Computed values

At the DFT (PBEsol) level, CaCdZnSe3 (Imm2) shows a volume of 28 Å³/atom.
At the DFT (PBEsol) level, Zr10CrW (P-1, No. 2) ((001)-plane biaxial strain: -0.8%) shows a DOS within ~0.4 eV of E_F of 1.351 states/eV per atom, a ΔE vs. the undeformed cell of 1.342 meV per atom and an average of the two in-plane principal stresses (tension taken as positive) of -1.302 GPa.
According to DFT (PBEsol), MnIr2Sn (Fm-3m, No. 225) has a DOS within ~0.2 eV of E_F of 0.499 states/eV per atom, an average Fermi velocity of 3.669 10⁵ m/s, a spin polarisation near the Fermi level of 16.61 % and a largest local spin magnetic moment μ_spin of 3.703 Bohr magnetons.
At the BEEF-vdW level, TiMo4Ge3 (I4/mmm, No. 139) shows a volume of 16 Å³/atom.
At the DFT (r2SCAN) level, Rb2LiAlH6 (Fm-3m, No. 225) shows a bulk modulus B_0 of 30 GPa.
According to r²SCAN+D3(BJ), ordered Hf0.25Zr0.75S0.25Te1.75 (P3m1, No. 156) has an a-axis lattice constant of 3.937 Å, a c-axis lattice parameter of 26.60 Å, a crystal density of 6.405 g/cm³, a mean nearest-neighbour (NN) spacing of 2.840 Å, a shortest S–neighbor distance in the first coordination shell of 2.581 Å and a longest S bond length in the first coordination shell of 2.581 Å.
At the DFT (PBEsol) level, Sc6CoZn5 (Immm, No. 71) shows a ΔH_f of -0.4 eV/atom.
At the DFT (r2SCAN) level, SrCoPdO6 (P-31m) (+1% uniaxial strain along [0001]) (remark: doubtful: a missing or small moment may come from starting with too little spin, or none) shows a net spin moment of 0.2 μ_B/atom.